Simulation summary

rev-vdW-DF2 run on an adatom of H on free-standing monolayer 1T-ZrS2 (remark: depends on the cell's size; not checked against measurements) finished: neutral defect formation energy referenced to H₂ gas = 0.63 eV
HSE06//r2SCAN+rVV10 run on hydroxylated (111) surface of MgO bearing 13.1 bridging OH groups per nm², following uptake of 8.7 HF molecules per nm², removal of one surface atom as H2O(g), 0.92 nm² surface cell (remark: not checked against measurements; a rebuilt layer, which a real surface needn't reach; an upper bound) finished: minimum removal energy over the sites sampled, any ligands coming from the surface = 0.84 eV
HISS run on absorbed moisture (a single H2O, molecular or as two -OH groups) in amorphous indium-gallium-zinc oxide with a metal atom ratio of 2:3:1, at a site beside a void where it rests at charge 0 as two hydroxyls, with O bonded to Ga at 1.93 Å, In at 2.21 Å, and O bonded to Zn at 2.04 Å, In at 2.19 Å, Fermi level at the conduction band minimum, against water vapour (remark: a learned potential made the glass; not checked against measurements, and a related check on crystals missed; without dispersion; one site in one model) finished: formation energy in charge state 0 = -1.76 eV
optB88-vdW//rev-vdW-DF2 run on RhCl(PF₃)₂* → Rh(PF₃)₂* + Cl* on Rh(111) already carrying 3.8 × 10¹⁴ NH/cm², surface cell area 1.57 nm² (remark: the same calculation in rev-vdW-DF2 missed its lab check on clean surfaces' barriers; it may split as it lands) finished: energy barrier for the surface reaction from the adsorbed initial state = 0.41 eV
ωB97M-V//ωB97X-D3(BJ) run on gas-phase dissociative ionization e⁻ + HfCl3(dmp) → HfCl2(dmp) + Cl⁺ + 2 e⁻, dmp: 3-dimethylaminopropyl (remark: not checked against measurements) finished: thermodynamic threshold energy at 0 K = 18.37 eV
DFT (PBEsol) run on cell of 16 MgO formula units in the NaCl structure with 2 Be substituting for Mg, one quasi-random cell, (001) film at -2% biaxial strain, space group P1, pseudocubic axes a ≤ b, single domain at 0 K and fixed strain (remark: not checked against measurements; r2SCAN+rVV10 misses the rise in permittivity seen in real (Be,Mg)O films) finished: large-signal εr (E ⊥ film plane, ±1 MV/cm) = 12.1, polarisation response to a 1 MV/cm field normal to the film, in the less polarisable sense = 0.98 μC/cm², stored energy density U (E = 1 MV/cm, out of plane, stiffer polarity) = 0.49 J/cm³
PBEsol on rescaled r2SCAN geometries run on niobium phosphide in I4₁md, No. 109, freestanding 0.5 nm thick membrane with (100) surface orientation, made, 3-atomic-layer film with current flowing along [010] at 300 K (remark: not checked against measurements; functionals differ widely on its moments) finished: ballistic conductance per unit width = 3.56 G₀/nm, specific ballistic conductance Gb/A = 0.553 ×10¹⁵ S/m², bulk-normalized ballistic conductance per area = 8.58, ratio of electrical conductivity to that of the bulk for a common constant relaxation time = 3.74, relative contribution of the majority spin channel to the total ballistic conductance = 71 %
DD-PBE0 on HSE06 geometries run on wurtzite gallium nitride, Va_N, charge 0, spin 1/2, about Cs symmetry, nucleus: Ga with 3 N at 1.95 to 2.00 Å, 3.16 Å from the atom with the most spin, mean of 2 alike (remark: the isotropic part lacks core polarization) finished: ⁶⁹Ga isotropic hyperfine coupling = 710 MHz, ⁶⁹Ga anisotropic hyperfine parameter b (A∥ = a + 2b) = 31.0 MHz